hydroxylated monoclinic HfO2 (-111) facet with 2.3 terminal OH and 2.3 μ-OH groups per nm², Hf atom (in C3H9HfNO; bonded to N and O, and to 3 O of the surface) of the adsorbed product of the step (O)2Hf(NEtMe)2* + H2O → (O)2Hf(NEtMe)(OH)* + HNEtMe (earlier: Hf(NEtMe)4 binds at O-H and loses NEtMe as HNEtMe, then the grafted group loses NEtMe as HNEtMe to another O-H), adsorbed at an areal density of 0.76/nm²; r²SCAN ΔSCF on r²SCAN+rVV10 geometries (remark: not checked against measurements; the product may have lower forms; less sure for a transition metal in a compound); Hf 4f7/2 core-level shift (CLS) referenced to Hf coordinated by 4 N in the free Hf(NEtMe)4 molecule: 0.68 eV; initial-state part of the Hf 4f7/2 shift (relative to Hf bonded to 4 N in gaseous Hf(NEtMe)4): 1.31 eV; final-state (screening) part of the Hf 4f7/2 shift (relative to Hf bonded to 4 N in gaseous Hf(NEtMe)4): -0.63 eV